Computed values

HSE06 hybrid DFT predicts that RbMg₂AsSe in I4̄m2 (-1.5% biaxial strain in the (001) plane) has a calculated band-gap energy of 1.47 eV.

PET-OMat-S (machine-learned potential) predicts that Ge₅Se₂Te₃ in R3̄m has a compression modulus of 46 GPa.

DFT (PBE) predicts that carbon dioxide (CO₂) in Fd3̄m has a calculated band-gap energy of 3.95 eV.

DFT (PBE) predicts that Sr₂HfRuO₆ in C2/m (-1% biaxial strain in the (100) plane) has a net magnetization of 0.20 μ_B/atom.